Computed values

HgAgNaGeSSe3 (No. 1) / TM (remark: doubtful: it includes the strain energy of another functional's geometry) / heat of formation: -0.36 eV/atom
SrMg2H6 (strontium magnesium hydride) (No. 123) / optB86b-vdW / heat of formation: -0.40 eV/atom
Zr-Mo-Au compound Zr2MoAu (No. 123) / PET-MAD-S 1.6 (machine-learned potential) / heat of formation: -0.40 eV/atom
Au-Al compound AuAl (No. 221) / r²SCAN / heat of formation: -0.23 eV/atom; vs experiment: AuAl (phase not stated): formation enthalpy -18.5 kcal/mol (298 K)
P2Te2S (No. 166) / vdW-DF-cx (remark: doubtful: it includes the strain energy of another functional's geometry) / heat of formation: 0.03 eV/atom
Ca2Mg3Cu (R-3m) / DFT-LDA (remark: doubtful: it includes the strain energy of another functional's geometry) / heat of formation: -0.05 eV/atom
Ga5As3Sb2 (I-4m2) / PET-OMAD-S+D3(BJ) (machine-learned potential) / heat of formation: -0.17 eV/atom
Y3AsTe2 (No. 164) / PET-OMat-S (machine-learned potential) / heat of formation: -1.45 eV/atom